Simulation summary

We ran r2SCAN+U on SrFeO(BO3) (Pnma, no. 62) and found that its max. AM spin splitting is 0.15 eV, its average AM spin splitting is 0.026 eV and its energy gain of the most stable altermagnetic configuration over the lowest non-altermagnetic one is 2.9 meV per magnetic atom.